formula & system & functional & remark & result \\
\hline
reaction SiBr3I* → SiBr2I* + Br* on Si-terminated ZrSi2(021) (axes c < a < b) & - & harmonic transition-state theory on RPBE//rev-vdW-DF2 & the path may rise further; only an estimate, as no saddle converged; the reactant is unbound in this method, so this means little & log10(k$_{f}$/s⁻¹) at 200 °C 11.1; log10(k$_{f}$/s⁻¹) at 300 °C 11.3; log10(k$_{f}$/s⁻¹) at 400 °C 11.4 \\
elementary step TiCl$_{3}$* + * → TiCl$_{2}$* + Cl* on C54-TiSi$_{2}$(111) with Si termination & - & harmonic transition-state theory on r2SCAN+rVV10//rev-vdW-DF2 & the same calculation in rev-vdW-DF2 missed its lab check on barriers; the saddle has no imaginary mode on a rigid slab; an earlier saddle may be higher; the saddle is mainly another motion than the bond's breaking & log10(k$_{f}$/s⁻¹) at 200 °C 9.4; log10(k$_{f}$/s⁻¹) at 300 °C 9.9; log10(k$_{f}$/s⁻¹) at 400 °C 10.2; log10 of the reverse reaction rate per site in s⁻¹ at unit coverages and 300 °C 10.4 \\
CF$_{3}$CCHC(CF$_{2}$)O_ads → CF$_{2}$CCHC(CF$_{2}$)O_ads + F_ads on aluminum-terminated theta-phase CuAl$_{2}$(001) & - & harmonic transition-state theory on optB88-vdW//rev-vdW-DF2 & the same calculation in rev-vdW-DF2 missed its lab check on barriers; the barrier may be far too high, as the path may not begin at the reactant's lowest pose & log10(k$_{f}$/s⁻¹) at 200 °C 6.6; log10(k$_{f}$/s⁻¹) at 300 °C 7.7; log10(k$_{f}$/s⁻¹) at 400 °C 8.4; log10 of the reverse reaction rate per site in s⁻¹ at unit coverages and 300 °C -5.8 \\
reaction Rh(PF3)* → Rh* + PF3* on Rh(111) precovered with 3.0 PF3 per nm² & 1.01 nm² cell & harmonic transition-state theory on optB88-vdW//rev-vdW-DF2 & the same calculation in rev-vdW-DF2 missed its lab check on clean surfaces' barriers; the layer rearranges into a higher form than its reference, and a lower one may exist; no saddle, and the path may rise further & log10(k$_{f}$/s⁻¹) at 200 °C 7.5; log10(k$_{f}$/s⁻¹) at 300 °C 8.3; log10(k$_{f}$/s⁻¹) at 400 °C 8.9; log10 of the reverse reaction rate per site in s⁻¹ at unit coverages and 300 °C 7.6 \\
the reaction MoO(OH)* + H* → MoO* + H2O* on Si-terminated Mo3Si(110) & - & harmonic transition-state theory on RPBE//rev-vdW-DF2 & the saddle is only one stage's, and another may be higher; DFT didn't follow the whole path & 200 °C forward rate constant per site at unit coverages, log10(k/s⁻¹) 3.7; 300 °C forward rate constant per site at unit coverages, log10(k/s⁻¹) 5.4; 400 °C forward rate constant per site at unit coverages, log10(k/s⁻¹) 6.7; log10 of the reverse reaction rate per site in s⁻¹ at unit coverages and 300 °C 10.4 \\
CH$_{3}$C(CH$_{3}$)NCCH$_{2}$(a) → CH$_{3}$C(CH$_{2}$)NCCH$_{2}$(a) + H(a) on the Si-terminated (111) face of NiSi$_{2}$ & - & harmonic transition-state theory on RPBE//rev-vdW-DF2 & - & log10(k$_{f}$/s⁻¹) at 200 °C 3.8; log10(k$_{f}$/s⁻¹) at 300 °C 5.2; log10(k$_{f}$/s⁻¹) at 400 °C 6.2; log10 of the reverse reaction rate per site in s⁻¹ at unit coverages and 300 °C 6.0 \\
elementary step *BF → *B + *F on Ru(0001) & - & harmonic transition-state theory on RPBE//rev-vdW-DF2 & - & log10(k$_{f}$/s⁻¹) at 200 °C -9.5; log10(k$_{f}$/s⁻¹) at 300 °C -5.6; log10(k$_{f}$/s⁻¹) at 400 °C -2.9; log10 of the reverse reaction rate per site in s⁻¹ at unit coverages and 300 °C 7.6 \\
the reaction cyclo[C(CCH)CCHCHCHCH]* → cyclo[C(C)CCHCHCHCH]* + CH* on Mo(110) precovered with 10.7 O per nm² & 1.12 nm² cell & harmonic transition-state theory on optB88-vdW//rev-vdW-DF2 & the same calculation in rev-vdW-DF2 missed its lab check on clean surfaces' barriers; the layer rearranges into a higher form than its reference, and a lower one may exist; the layer has a lower arrangement that the search missed; the barrier may be too high, as the path starts above the reactants' lowest state & log10(k$_{f}$/s⁻¹) at 200 °C -1.8; log10(k$_{f}$/s⁻¹) at 300 °C 0.7; log10(k$_{f}$/s⁻¹) at 400 °C 2.5 \\
reaction CoCp(CO)* → Co(CO)* + (Cp)* on Al/Co-terminated CoAl(110) & - & harmonic transition-state theory on r2SCAN+rVV10//rev-vdW-DF2 & the same calculation in rev-vdW-DF2 missed its lab check on barriers; the energy of spin polarization is rev-vdW-DF2's; may be too high, as its change with spin is borrowed; DFT didn't follow the whole path; the slab's lower magnetic state isn't used & log10(k$_{f}$/s⁻¹) at 200 °C -1.5; log10(k$_{f}$/s⁻¹) at 300 °C 1.1; log10(k$_{f}$/s⁻¹) at 400 °C 2.9; log10 of the reverse reaction rate per site in s⁻¹ at unit coverages and 300 °C 9.9 \\
the reaction Al(C2H5)3* + RhCl(CO)2* → Al(C2H5)3Cl* + Rh(CO)2* on Al/Rh-terminated RhAl(110) & - & harmonic transition-state theory on optB88-vdW//rev-vdW-DF2 & the same calculation in rev-vdW-DF2 missed its lab check on barriers; a lower path, on which other bonds change too, may exist & 200 °C forward rate constant per site at unit coverages, log10(k/s⁻¹) 9.6; 300 °C forward rate constant per site at unit coverages, log10(k/s⁻¹) 10.2; 400 °C forward rate constant per site at unit coverages, log10(k/s⁻¹) 10.7; log10 of the reverse reaction rate per site in s⁻¹ at unit coverages and 300 °C 7.2 \\
splitting of surface-bound HCl into chlorine and hydrogen adatoms on the (111) face of iridium already carrying 5.8 CO per square nanometer & 1.03 nm² cell & harmonic transition-state theory on rev-vdW-DF2 & this method missed its lab check on clean surfaces' barriers & log10(k$_{f}$/s⁻¹) at 200 °C 11.4; log10(k$_{f}$/s⁻¹) at 300 °C 11.3; log10(k$_{f}$/s⁻¹) at 400 °C 11.3; log10 of the reverse reaction rate per site in s⁻¹ at unit coverages and 300 °C 4.9 \\
Al(CH$_{3}$)$_{2}$BrCl(a) → Al(CH$_{3}$)$_{2}$Cl(a) + Br(a) on the Al-terminated (110) face of Al$_{3}$Ti & - & harmonic transition-state theory on optB88-vdW//rev-vdW-DF2 & the same calculation in rev-vdW-DF2 missed its lab check on barriers & log10(k$_{f}$/s⁻¹) at 200 °C 7.2; log10(k$_{f}$/s⁻¹) at 300 °C 8.2; log10(k$_{f}$/s⁻¹) at 400 °C 8.8 \\
the reaction SiIOH* → SiOH* + I* on Si-terminated tetragonal WSi2(112) & - & harmonic transition-state theory on optB88-vdW//rev-vdW-DF2 & the same calculation in rev-vdW-DF2 missed its lab check on barriers & log10(k$_{f}$/s⁻¹) at 200 °C 11.3; log10(k$_{f}$/s⁻¹) at 300 °C 11.5; log10(k$_{f}$/s⁻¹) at 400 °C 11.7 \\
the reaction Al(N(CH3)2)3Cl* → Al(N(CH3)2)3* + Cl* on Al-terminated γ-TiAl(110) & - & harmonic transition-state theory on rev-vdW-DF2 & this method missed its lab check on barriers & log10(k$_{f}$/s⁻¹) at 200 °C 4.0; log10(k$_{f}$/s⁻¹) at 300 °C 5.7; log10(k$_{f}$/s⁻¹) at 400 °C 6.9; log10 of the reverse reaction rate per site in s⁻¹ at unit coverages and 300 °C 5.0 \\
reaction Ir(cyclo[CCHCHCHCH])* → Ir* + cyclo[CCHCHCHCH]* on Si-terminated IrSi(011) (axes b < a < c) & - & harmonic transition-state theory on optB88-vdW//rev-vdW-DF2 & the same calculation in rev-vdW-DF2 missed its lab check on barriers; the saddle has no imaginary mode on a rigid slab & log10(k$_{f}$/s⁻¹) at 200 °C -2.4; log10(k$_{f}$/s⁻¹) at 300 °C 0.3; log10(k$_{f}$/s⁻¹) at 400 °C 2.1; log10 of the reverse reaction rate per site in s⁻¹ at unit coverages and 300 °C 9.5 \\
reaction Mo(Cp)* + H* → Mo* + CpH* on Si-terminated hexagonal MoSi2(10-11) & - & harmonic transition-state theory on RPBE//rev-vdW-DF2 & only an estimate, as no saddle converged & 200 °C forward rate constant per site at unit coverages, log10(k/s⁻¹) -18.8; 300 °C forward rate constant per site at unit coverages, log10(k/s⁻¹) -13.1; 400 °C forward rate constant per site at unit coverages, log10(k/s⁻¹) -9.1; log10 of the reverse reaction rate per site in s⁻¹ at unit coverages and 300 °C 4.6 \\
the reaction AlHI* → AlI* + H* on Al-terminated Al3Ta(110) & - & harmonic transition-state theory on rev-vdW-DF2 & this method missed its lab check on barriers & log10(k$_{f}$/s⁻¹) at 200 °C 7.3; log10(k$_{f}$/s⁻¹) at 300 °C 8.4; log10(k$_{f}$/s⁻¹) at 400 °C 9.2 \\
surface reaction MoO$_{2}$Cl$_{2}$(ads) → MoO$_{2}$Cl(ads) + Cl(ads) on the Mo/N-terminated (001) plane of β-Mo$_{2}$N & - & harmonic transition-state theory on rev-vdW-DF2 & this method missed its lab check on barriers; it probably has a faster way to split & log10(k$_{f}$/s⁻¹) at 200 °C 9.1; log10(k$_{f}$/s⁻¹) at 300 °C 9.8; log10(k$_{f}$/s⁻¹) at 400 °C 10.3; log10 of the reverse reaction rate per site in s⁻¹ at unit coverages and 300 °C 11.9; log10 γ at 300 °C, γ = reaction probability per gas-surface collision 0.0 \\
CH$_{3}$CCH$_{2}$* dissociation to CH$_{2}$CCH$_{2}$* + H* on Ni-terminated δ-Ni$_{2}$Si(100) (cell axes ordered b < a < c) & - & harmonic transition-state theory on r2SCAN+rVV10//rev-vdW-DF2 & the same calculation in rev-vdW-DF2 missed its lab check on barriers & log10(k$_{f}$/s⁻¹) at 200 °C 4.7; log10(k$_{f}$/s⁻¹) at 300 °C 6.1; log10(k$_{f}$/s⁻¹) at 400 °C 7.1; log10 of the reverse reaction rate per site in s⁻¹ at unit coverages and 300 °C 8.0 \\
the reaction Al(CH3CH(CH2)CH3)3Cl* + NiCl* → Al(CH3CH(CH2)CH3)2Cl* + Ni(CH3CH(CH2)CH3)Cl* on Al/Ni-terminated NiAl(110) & - & harmonic transition-state theory on RPBE//rev-vdW-DF2 & only an estimate, as no saddle converged & 200 °C forward rate constant per site at unit coverages, log10(k/s⁻¹) 13.0; 300 °C forward rate constant per site at unit coverages, log10(k/s⁻¹) 13.0; 400 °C forward rate constant per site at unit coverages, log10(k/s⁻¹) 13.1; log10 of the reverse reaction rate per site in s⁻¹ at unit coverages and 300 °C 3.7 \\
elementary step CCHCHCHCO* + * → CCHCHCHC* + O* on Ni(111) & - & harmonic transition-state theory on r2SCAN+rVV10//rev-vdW-DF2 & the same calculation in rev-vdW-DF2 missed its lab check on barriers & log10(k$_{f}$/s⁻¹) at 200 °C 5.1; log10(k$_{f}$/s⁻¹) at 300 °C 6.5; log10(k$_{f}$/s⁻¹) at 400 °C 7.6; log10 of the reverse reaction rate per site in s⁻¹ at unit coverages and 300 °C 1.1 \\
decomposition of surface-bound Co(PF$_{3}$) to Co* and PF$_{3}$* on Si-terminated CoSi$_{2}$ (111) & - & harmonic transition-state theory on r2SCAN+rVV10//rev-vdW-DF2 & the same calculation in rev-vdW-DF2 missed its lab check on barriers; the barrier may be too low, as DFT didn't follow the whole path & log10(k$_{f}$/s⁻¹) at 200 °C -5.9; log10(k$_{f}$/s⁻¹) at 300 °C -2.6; log10(k$_{f}$/s⁻¹) at 400 °C -0.2; log10 of the reverse reaction rate per site in s⁻¹ at unit coverages and 300 °C -0.7 \\
elementary step acac* + HCOOH* -> Hacac* + HCOO* on the Cu(111) surface & Hacac: acetylacetone (enol), acac: acetylacetonate & harmonic transition-state theory on rev-vdW-DF2 & this method missed its lab check on barriers; no saddle, as the path falls straight to the products & 200 °C forward rate constant per site at unit coverages, log10(k/s⁻¹) 13.0; 300 °C forward rate constant per site at unit coverages, log10(k/s⁻¹) 13.0; 400 °C forward rate constant per site at unit coverages, log10(k/s⁻¹) 12.7; log10 of the reverse reaction rate per site in s⁻¹ at unit coverages and 300 °C 9.1 \\
CH$_{3}$CNHCH$_{3}$* → CH$_{3}$CNHCH$_{2}$* + H* on Ni/Si-terminated NiSi(111) & - & harmonic transition-state theory on r2SCAN+rVV10//rev-vdW-DF2 & the same calculation in rev-vdW-DF2 missed its lab check on barriers & log10(k$_{f}$/s⁻¹) at 200 °C -3.1; log10(k$_{f}$/s⁻¹) at 300 °C -0.3; log10(k$_{f}$/s⁻¹) at 400 °C 1.7; log10 of the reverse reaction rate per site in s⁻¹ at unit coverages and 300 °C -1.9 \\